Simulation summary

| crystal | symmetry | functional | remark | highest polar longitudinal optical phonon frequency [cm-1] |
|---|---|---|---|---|
| Cu2CdSiTe2S2 | Fmm2 | DFT (r2SCAN) | - | 462 |
| Ba3O13V4 | C2/c | DFT (r2SCAN) | - | 986 |
| ordered Hf0.5Zr0.5GeO4 | I-4m2 | DFT (r2SCAN) | - | 901 |
| Bi3SbTe6 | R-3m | r2SCAN and r2SCAN+rVV10 | - | 150 |
| ordered BaHf0.5Zr0.5O3 | Fm-3m | DFT (r2SCAN) | - | 686 |
| Au2BaS3SeSi | P1 | r2SCAN and r2SCAN+rVV10 | - | 519 |
| Bi2ClDyO4 | P4/mmm | DFT (r2SCAN) | - | 551 |
| AgGaO2 | Pna21 | DFT (r2SCAN) | - | 762 |
| Na2MgGeO4 | Pc | DFT (r2SCAN) | - | 816 |
| O12Re2Tm5 | C2/m | PBEsol+U | - | 849 |
| FeGaMnO4 | Imma | r2SCAN+U and HSE06 | - | 649 |
| FeO3S | R-3 | r2SCAN+U and HSE06 | - | 994 |
| FeO3Ti | Cc | r2SCAN+U and HSE06 | - | 786 |
| O8P2SbV | P21/m | r2SCAN+U and HSE06 | - | 1303 |
| O2Pd | Pnnm | DFT (r2SCAN) | - | 694 |
| BiLiSr | Pnma | r2SCAN and r2SCAN+rVV10 | - | 331 |
| Sr2CoWO6 | P-1 | r2SCAN+U and HSE06 | - | 766 |
| saltonseaite (K3NaMnCl6) | R-3c | r2SCAN+U+rVV10 and HSE06 | - | 260 |
| AgBHg2S4 | Pmn21 | DFT (r2SCAN) | - | 632 |
| AgO11P3V2 | C2/c | r2SCAN+U and HSE06 | - | 1239 |
| Ba2SiO4 | Pnma | DFT (r2SCAN) | has imaginary modes | 957 |
| InMg2NbO6 | R3 | DFT (r2SCAN) | - | 771 |
| Ba2SnVO6 | I4/mmm | r2SCAN+U and HSE06 | - | 744 |
| In3O6V | R-3 | r2SCAN+U and PBEsol+U | - | 636 |
| pyrochlore O7Ru2Tm2 | - | PBEsol+U | - | 703 |
| wurtz-kesterite Li2Se4SnZn | - | DFT (r2SCAN) | - | 362 |
| ordered K1.5Na0.5PO3F | P-3m1 | DFT (r2SCAN) | - | 1223 |
| BaO7P2Zn | P-1 | DFT (r2SCAN) | - | 1260 |
| CrMg3N4 | Pmn21 | DFT (r2SCAN) | - | 905 |
| CrO6TiW | P42nm | r2SCAN+U and HSE06 | - | 801 |
| MgO8V4 | C2 | r2SCAN+U and HSE06 | - | 755 |
| Cu2CoSiS4 | I-42m | r2SCAN and PBEsol+U | - | 503 |